Simulation summary

Calculations on Ta6FeRu (space group #38) (1/1 SL) with DFT-r2SCAN yield a mean distance from Fe to its 8 nearest neighbours of 2.755 Å. With DFT-PBEsol, we obtain for L10 VRh a formation energy of -0.38 eV/atom. With DFT-r2SCAN, we obtain for CoCuAuNi2 (space group #31) (2/2 SL) a density of states within about 0.4 eV of the Fermi level of 0.871 states/eV per atom, a spin polarisation near the Fermi level of -64.73 % and a largest spin moment on one atom of 2.066 μB. Calculations on Sr2Fe2Bi2N (space group #12) with MGGAC (remark: not the ground state) yield a spin polarisation near the Fermi level of -4.18 % and a largest spin moment on one atom of 1.926 μB. With DFT-r2SCAN, we obtain for VWIr4 (space group #10) (1/1 SL) a theoretical band gap of 0.00 eV. Calculations on Sr2CaMgCd2Sb2As2 (space group #8) with DFT-PBEsol (remark: doubtful) yield an electron effective mass of 0.35 m_e. With SevenNet-l3i5 (machine-learned potential), we obtain for AgHgGa2O4 (space group #187) a formation energy of -1.19 eV/atom. With MACE-MPA-0 (machine-learned potential), we obtain for MgTaPtAu (space group P4mm) (1 + 1 superlattice) an elastic Debye temperature of 250.7 K. With DFT-r2SCAN, we obtain for Cs3CuAgI (space group P4/mmm) (1 + 1 superlattice) a density of 4.278 g/cm³, a mean distance to the nearest neighbour of 3.593 Å, a lattice constant a of 6.487 Å, a lattice constant c of 12.86 Å, a mean distance from Cu to its nearest neighbour of 2.483 Å and a mean distance from Ag to its nearest neighbour of 3.764 Å. With DFT-PBEsol, we obtain for Ti4AlGaO2 (space group P-3m1) (2 + 2 superlattice) a volume of 12.6 Å³/atom. With DFT-HSE06, we obtain for MgAlGaSe4 (space group #16) (3/3 SL) a theoretical band gap of 2.59 eV. With DFT-r2SCAN, we obtain for Ti3V3MoFe (space group #148) (2/2 SL) a density of 6.487 g/cm³, a mean distance to the nearest neighbour of 2.408 Å, a lattice constant a of 7.018 Å, a lattice constant c of 16.14 Å, a mean distance from V to its 14 nearest neighbours of 2.816 Å and a mean distance from Ti to its 14 nearest neighbours of 2.842 Å. With DFT-PBEsol, we obtain for L10 CoNi (space group P4/mmm) (1 + 1 superlattice) a density of states within about 0.4 eV of the Fermi level of 1.172 states/eV per atom, a spin polarisation near the Fermi level of -69.94 %, a largest spin moment on one atom of 1.650 μB, a magnetocrystalline anisotropy (positive for an easy axis) of 0.081 meV/atom, a magnetocrystalline anisotropy per volume (positive for an easy axis) of 1.247 MJ/m³ and an orbital moment of the most magnetic element of 0.082 μB. In experiments on Co0.5Ni0.5 (alloy, Fm-3m), the magnetic anisotropy constant is -0.0108 MJ/m³ (293 K, K1; composition in %). In experiments on CoNi (Fm-3m), the ordered moment is 1.8 μB (for Co, neutron diffraction). Calculations on Ga2Al2P3Sb (space group #156) with DFT-HSE06 yield a theoretical band gap of 0.52 eV. With vdW-DF-C09, we obtain for ZnCd5SeSTe4 (space group #156) (2/2 SL) a theoretical band gap of 0.26 eV. With DFT-PBEsol, we obtain for ScTiCuAl3 (space group #187) (2/2 SL) a volume of 16.2 Å³/atom. Calculations on CrCu3 (space group Pm-3m) with PET-OMat-S (machine-learned potential) (remark: not the ground state) yield a formation energy of 0.24 eV/atom. Calculations on Ta2NiIrP2 (space group #11) (4/4 SL) with MACE-MPA-0 (machine-learned potential) yield a shear modulus (Hill average) of 69.86 GPa, a Young's modulus (Hill average) of 192.8 GPa, a Poisson's ratio (Hill average) of 0.380, a longitudinal speed of sound in a polycrystal of 5.163 km/s, a transverse speed of sound in a polycrystal of 2.271 km/s and an elastic Debye temperature of 318.3 K. Calculations on LiCo2Si (space group #225) with r2SCAN+rVV10 yield a volume of 9.8 Å³/atom. With DFT-PBEsol, we obtain for K2ZrTiO6 (space group #10) (2/2 SL) a mean electronic relative permittivity of 4.607 and a long-wavelength refractive index (mean over directions) of 2.146. Calculations on Ba2Au2GaSn (space group #14) (2/2 SL) with PET-MAD-S 1.6 (machine-learned potential) yield a formation energy of -0.72 eV/atom. Calculations on Cu3Ag3Sn2 (space group #25) (1/1 SL) with DFT-PBEsol yield a density of states within about 0.4 eV of the Fermi level of 0.268 states/eV per atom. Calculations on rhombohedral potassium niobium oxide with SCAN yield a theoretical band gap of 3.06 eV. With DFT-r2SCAN, we obtain for NiZnGa (space group P42/mmc) a reflectance at 589 nm of 39.56 %, a refractive index at 589 nm of 1.836, an extinction coefficient at 589 nm of 2.027, a refractive index at 193 nm of 1.100 and an extinction coefficient at 193 nm of 2.117.